{"formula": "CoWAs2 (cobalt tungsten arsenide)", "sg": "P63/mmc, no. 194", "xc": "DFT-HSE06", "formation energy per atom [eV per atom]": -0.08}
{"formula": "Ta-Cu compound TaCu5", "sg": "P4/mmm, no. 123", "xc": "DFT-HSE06", "remark": "doubtful: it includes the strain energy of another functional's geometry", "formation energy per atom [eV per atom]": 0.10}
{"formula": "K2MnFCl4", "sg": "P4/mmm", "xc": "DFT (LDA)", "remark": "doubtful: it includes the strain energy of another functional's geometry", "formation energy per atom [eV per atom]": -1.88}
{"formula": "Co-Pt-Fe compound Co3Pt2Fe3", "sg": "R-3m, no. 166", "xc": "MACE-MPA-0 (machine-learned potential)", "formation energy per atom [eV per atom]": 0.00}
{"formula": "ordered Mg0.4Zn0.6S0.8Te0.2", "sg": "R3m, no. 160", "xc": "DFT-PBEsol", "formation energy per atom [eV per atom]": -0.86}
{"formula": "CsScSSe", "sg": "R3m, no. 160", "xc": "DFT-r2SCAN", "formation energy per atom [eV per atom]": -1.90}
{"formula": "Mg-Pt-Zn compound Mg4Pt3Zn", "sg": "P4/mmm, no. 123", "xc": "DFT-r2SCAN", "formation energy per atom [eV per atom]": -0.74}
{"formula": "HgAl4P4Te", "sg": "R3m, no. 160", "xc": "DFT-PBEsol", "formation energy per atom [eV per atom]": -0.41}
{"formula": "V3Te4", "sg": "R-3", "xc": "DFT-PBEsol", "formation energy per atom [eV per atom]": -0.33}
{"formula": "CdSe", "sg": "P63/mmc", "case": "started as NiAs type", "xc": "r2SCAN+D3(BJ)", "formation energy per atom [eV per atom]": -0.62, "expt.": "CdSe (α, P63mc): formation enthalpy -146.8 kJ/mol, or -0.7607 eV/atom (298.15 K, Knudsen/torsion effusion)"}
{"formula": "In4B3As7", "sg": "R3m", "xc": "DFT-PBEsol", "formation energy per atom [eV per atom]": 0.24}
{"formula": "Rb2SrCdP2 (rubidium strontium cadmium phosphide)", "sg": "P-4m2, no. 115", "xc": "DFT-HSE06", "formation energy per atom [eV per atom]": -0.60}
{"formula": "CsGdSeS", "sg": "P2/m, no. 10", "xc": "DFT-r2SCAN", "formation energy per atom [eV per atom]": -2.05}
{"formula": "RhSbSe4", "sg": "C2/m, no. 12", "xc": "rev-vdW-DF2", "remark": "doubtful: it includes the strain energy of another functional's geometry", "formation energy per atom [eV per atom]": -0.31}
{"formula": "Er-Zr-Ga compound ErZr2Ga4", "sg": "I4/mmm, no. 139", "xc": "DFT-PBEsol", "remark": "doubtful", "formation energy per atom [eV per atom]": -0.57}
{"formula": "WRu4NiAl2", "sg": "R-3m", "xc": "RPA@r2SCAN", "formation energy per atom [eV per atom]": -0.32}
{"formula": "CoIn2TiO6 (cobalt indium titanium oxide)", "sg": "R3, no. 146", "xc": "DFT-PBEsol", "formation energy per atom [eV per atom]": -1.85}
{"formula": "Ta2Nb2MoP5 (tantalum niobium molybdenum phosphide)", "sg": "P-6m2, no. 187", "case": "P-6m2 configuration, 20% heteroatomic pairs", "xc": "AM05", "remark": "doubtful: it includes the strain energy of another functional's geometry", "formation energy per atom [eV per atom]": -0.97}
{"formula": "TiCr5Tl2", "sg": "P-4m2", "xc": "DFT-r2SCAN", "formation energy per atom [eV per atom]": 0.70}
{"formula": "Au2Si (gold silicide)", "sg": "Fm-3m, no. 225", "xc": "SCAN", "formation energy per atom [eV per atom]": -0.10}
{"formula": "CaAgSn2", "sg": "P4/nmm", "xc": "DFT-PBEsol", "formation energy per atom [eV per atom]": -0.40}
{"formula": "Ba2PbMoO6", "sg": "C2/m", "xc": "DFT-r2SCAN", "formation energy per atom [eV per atom]": -2.48}
{"formula": "rhombohedral LaAlO3", "sg": "R-3c", "xc": "MACE-MPA-0 (machine-learned potential)", "formation energy per atom [eV per atom]": -3.47, "expt.": "formation enthalpy -3588 kJ/mol for La2Al2O6 (298 K)"}
{"formula": "Co4RhVS8 (cobalt rhodium vanadium sulfide)", "sg": "R3m, no. 160", "xc": "DFT-HSE06", "remark": "doubtful: it includes the strain energy of another functional's geometry", "formation energy per atom [eV per atom]": -0.43}
{"formula": "ordered Cs2Cd0.5Zn0.5Sn", "sg": "C2/m, no. 12", "xc": "DFT-r2SCAN", "formation energy per atom [eV per atom]": -0.28}
{"formula": "Zr2VS4Se2", "sg": "P3m1, no. 156", "xc": "r2SCAN+D3(BJ)", "remark": "doubtful: it includes the strain energy of another functional's geometry", "formation energy per atom [eV per atom]": -1.35}
{"formula": "Mo-Nb-W compound Mo2NbW5", "sg": "Cmmm, no. 65", "xc": "DFT-HSE06", "formation energy per atom [eV per atom]": -0.04}
{"formula": "Ti2Pd4Ni2B (titanium palladium nickel boride)", "sg": "I4/mmm, no. 139", "xc": "DFT-r2SCAN", "formation energy per atom [eV per atom]": -0.36}
{"formula": "HfZr2Si2 (hafnium zirconium silicide)", "sg": "P3m1, no. 156", "xc": "DFT-PBEsol", "formation energy per atom [eV per atom]": -0.27}
{"formula": "CsTlSe (cesium thallium selenide)", "sg": "P4/nmm, no. 129", "xc": "DFT-r2SCAN", "formation energy per atom [eV per atom]": -0.87}
{"formula": "C9H11NS3", "sg": "P1, no. 1", "xc": "r2SCAN+rVV10", "formation energy per atom [eV per atom]": -0.07}
{"formula": "Sc3IrO6 (scandium iridium oxide)", "sg": "R-3, no. 148", "xc": "SevenNet-l3i5 (machine-learned potential)", "formation energy per atom [eV per atom]": -2.73}